Simulation summary

1. S<sub>2</sub>SeZn<sub>3</sub> (P-3m1, no. 164): SCAN density of states N(E) averaged over approximately E<sub>F</sub> ± 0.2 eV 0.130 states/eV per atom
2. Ru-Rh compound RuRh (C2/m, no. 12): DFT (PBEsol) density of states N(E) averaged over approximately E<sub>F</sub> ± 0.2 eV 1.131 states/eV per atom, Fermi velocity averaged over the Fermi surface 5.121 10⁵ m/s, direction-averaged Drude plasma frequency 8.695 eV, bulk resistivity × MFP, directional mean 4.080 10⁻¹⁶ Ω m²